{"compound": "CaY", "space_group": "Pm-3m", "method": "revPBE", "density of states within about 0.2 eV of the Fermi level [states/eV per atom]": 1.670, "mean Fermi velocity [10⁵ m/s]": 2.330}
{"compound": "Sr2ZnBi2", "space_group": "Ibam", "system": "+2.4% uniaxial strain along [001], other dimensions held", "method": "PBE", "remark": "doubtful", "density of states within about 0.2 eV of the Fermi level [states/eV per atom]": 0.083}